First-principles data

According to HSE03+SOC, the (110) surface of TaPtZn2 (P4mm) (6.0 Å film) (remark: doubtful: it includes the strain energy of another functional's geometry) has a γ_surf of 1.75 J/m².
At the MACE-MPA-0 (machine-learned potential) level, the (100) surface plane of Zr4N5 (zirconium nitride) (I4/m, #87) (thickness t = 7.2 Å) shows a γ_surf of 1.59 J/m².
According to BEEF-vdW, the (100) surface plane of Ga2In3AsSb4 (Imm2, #44) (thickness t = 4.4 Å) (remark: doubtful: it includes the strain energy of another functional's geometry) has a γ_surf of 0.36 J/m².
According to r2SCAN+D3(BJ), the (110) surface plane of half-Heusler ZnLiAs (F-43m, #216) (thickness t = 12.5 Å) has a γ_surf of 0.80 J/m².
According to PBEsol, the (010) surface plane of Zr3TiO8 (zirconium titanium oxide) (Cmmm, #65) (thickness t = 10.2 Å) has a γ_surf of 1.01 J/m².
According to HSE06, the (11-20) surface plane of NaCd4As3 (sodium cadmium arsenide) (R-3m, #166) (thickness t = 6.7 Å) (remark: doubtful: it includes the strain energy of another functional's geometry) has a γ_surf of 0.52 J/m².
According to r2SCAN+D3(BJ)+SOC, the (001) surface plane of intermetallic Ca2Ir2GaAl (C2/c, #15) (thickness t = 6.2 Å) (remark: doubtful: it includes the strain energy of another functional's geometry) has a γ_surf of 1.42 J/m².
At the r²SCAN level, the (110) surface of Zr3PtN (Cmcm) (6.4 Å film) shows a γ_surf of 2.03 J/m².
According to HISS, the (010) surface plane of Ba2CaTaO6 (barium calcium tantalum oxide) (C2/m, #12) (thickness t = 8.9 Å) (remark: doubtful: it includes the strain energy of another functional's geometry) has a γ_surf of 1.05 J/m².
At the PBEsol level, the (010) surface plane of RuPSe (P21/c, #14) (thickness t = 11.8 Å) shows a γ_surf of 1.40 J/m².
At the LDA level, the (100) surface plane of Cd3Zn2S5 (cadmium zinc sulfide) (C2, #5) (thickness t = 4.5 Å) (remark: doubtful: it includes the strain energy of another functional's geometry) shows a γ_surf of 0.82 J/m².
At the HISS+SOC level, the (11-20) surface plane of Ba2AuP (barium gold phosphide) (R3m, #160) (thickness t = 9.1 Å) (remark: doubtful: it includes the strain energy of another functional's geometry) shows a γ_surf of 0.39 J/m².
At the HSE06 level, the (100) surface plane of NbCoP (niobium cobalt phosphide) (Pnma, #62) (thickness t = 6.1 Å) (remark: doubtful: it includes the strain energy of another functional's geometry) shows a γ_surf of 2.90 J/m².
At the HSE06 level, the (100) surface plane of intermetallic Ti6CoCu (I4/mmm, #139) (thickness t = 4.2 Å) (remark: doubtful: it includes the strain energy of another functional's geometry) shows a γ_surf of 1.80 J/m².
At the PET-OMAD-S (machine-learned potential) level, the (010) surface plane of Ga4InAs4Sb (Imm2, #44) (thickness t = 8.3 Å) shows a γ_surf of 0.57 J/m².
According to r²SCAN, the (110) surface of Sr4ZnIn3 (P4/mmm) (11.1 Å film) has a γ_surf of 0.51 J/m².